Q: What does HISS give for interstitial H near the interface of amorphous SiO2 on amorphous InGaZnO4 (model 2) (0.9 Å into the amorphous SiO2 from interface 2, bonded to 1 O at charge +1, bonded to 1 Zn at charge -1) (remark: one site in one model; a metastable level in HSE06; the same calculation in HSE06 missed its lab check)?
A: The (0/-1) charge transition level above the VBM of amorphous InGaZnO$_4$ is 2.12 eV.

Q: What does r2SCAN give for N-decorated O vacancy near the interface of amorphous Al$_2$O$_3$ on amorphous InGaZnO$_4$ (distance from interface 1 into the amorphous Al$_2$O$_3$: 5.1 Å) (remark: one site in one model; the same calculation in HSE06 missed its lab check)?
A: The (+1/0) charge transition level above the VBM of amorphous InGaZnO$_4$ is 0.54 eV and the (0/-1) charge transition level above the VBM of amorphous InGaZnO$_4$ is 1.33 eV.